First-principles data

regular Si-O bond near the interface of SiO2 on Si0.75Ge0.25(001) strained to Si, 0.6 Å into the Si0.75Ge0.25 from interface 1, total charge 0, reaction: Si-O + H2O → Si-OH + H-O; RPBE (remark: one path at one site in one model; not checked against measurements); E_IS relative to neutral site + H2O(g) 0.71 eV; apparent activation energy relative to the separated neutral site and gas-phase H2O 2.25 eV
V_O defect in the interface region of Si4O5N2 on Si(001), 4.7 Å into the amorphous Si4O5N2 from interface 1, total charge 0, reaction: among the atoms of Si-Si + H2O, a step that breaks O-H and forms Si-H; RPBE (remark: one path at one site in one model; may include a change elsewhere in the stack; not checked against measurements); E_IS relative to neutral site + H2O(g) 0.59 eV; final-state energy on the reaction path, measured from the unreacted neutral site and isolated H2O -2.19 eV
a regular Zn-O bond near the interface of amorphous HfO2 on amorphous InGaZnO4, 0.4 Å into the amorphous HfO2 from interface 1, total charge 0, reaction: Zn-O + H2O → Zn-OH + H-O; HSE06 hybrid DFT (remark: one path at one site in one model; not checked against measurements); E_IS relative to neutral site + H2O(g) -0.39 eV; apparent activation energy relative to the separated neutral site and gas-phase H2O 1.03 eV; final-state energy on the reaction path, measured from the unreacted neutral site and isolated H2O -0.62 eV
non-defective Si–O linkage near the a-SiO2/a-InGaZnO4 heterointerface (model 2), 2.1 Å into the amorphous SiO2 from interface 1, total charge 0, reaction: Si-O + H2O → Si-OH + H-O; HSE06 hybrid DFT (remark: one path at one site in one model; may include a change elsewhere in the stack; not checked against measurements); E_IS relative to neutral site + H2O(g) 0.08 eV; apparent activation energy relative to the separated neutral site and gas-phase H2O 1.69 eV; final-state energy on the reaction path, measured from the unreacted neutral site and isolated H2O 0.64 eV
a regular Si-Si bond near the interface of SiO2 on Si(001), 0.2 Å into the amorphous SiO2 from interface 2, total charge 0, reaction: Si-Si + H2O → Si-OH + H-Si; r2SCAN meta-GGA (remark: one path at one site in one model; the bonds that change differ from those named; an end point may not be fully relaxed; not checked against measurements); E_IS relative to neutral site + H2O(g) -0.18 eV; apparent activation energy relative to the separated neutral site and gas-phase H2O 2.07 eV; final-state energy on the reaction path, measured from the unreacted neutral site and isolated H2O 0.19 eV
normal Zn-O bond near the interface of a-HfO2 on a-InGaZn4O7, 0.2 Å into the amorphous HfO2 from interface 1, total charge 0, reaction: among the atoms of Zn-O + H2O, a step that breaks O-Hf and O-H and forms Ga-O, Zn-O, Zn-O, O-Hf and O-H; RPBE (remark: one path at one site in one model; not checked against measurements); E_IS relative to neutral site + H2O(g) 0.72 eV
normal C-C bond near the interface between SiO2 and the polar faces of 4H-SiC (model 4), 1.1 Å into the 4H-SiC from interface 1, the Si face, (0001), of 4H-SiC against SiO2, total charge 0, reaction: C-C + H2O → C-OH + H-C; RPBE (remark: one path at one site in one model; not checked against measurements); E_IS relative to neutral site + H2O(g) 0.80 eV; apparent activation energy relative to the separated neutral site and gas-phase H2O 4.26 eV; final-state energy on the reaction path, measured from the unreacted neutral site and isolated H2O 2.64 eV
regular Si-O bond near the interface of SiO2 on the polar faces of GaN, 1.3 Å into the amorphous SiO2 from interface 1, the Ga face, (0001), of GaN against SiO2, total charge 0, reaction: Si-O + H2O → Si-OH + H-O; r2SCAN meta-GGA (remark: one path at one site in one model; an end point may not be fully relaxed; not checked against measurements); E_IS relative to neutral site + H2O(g) -1.48 eV
regular Si-O bond near the interface of orthorhombic Hf0.5Zr0.5O2(100) on amorphous SiO2, 0.6 Å into the amorphous SiO2 from interface 1, total charge 0, reaction: among the atoms of Si-O + H2O, a step that breaks Hf-O, Hf-O and O-H and forms Hf-O and O-H; HISS (remark: one path at one site in one model; not checked against measurements); E_IS relative to neutral site + H2O(g) -0.95 eV; final-state energy on the reaction path, measured from the unreacted neutral site and isolated H2O 0.58 eV
O vacancy near the interface of HfO2/SiO2 on the Si(001) substrate, 0.3 Å into the Si from interface 1, the upper (001) face of Si against SiO2, total charge 0, reaction: Si-Si + H2O → Si-OH + H-Si; r2SCAN meta-GGA (remark: one path at one site in one model; not checked against measurements); E_IS relative to neutral site + H2O(g) -1.64 eV; apparent activation energy relative to the separated neutral site and gas-phase H2O 1.58 eV; final-state energy on the reaction path, measured from the unreacted neutral site and isolated H2O -0.04 eV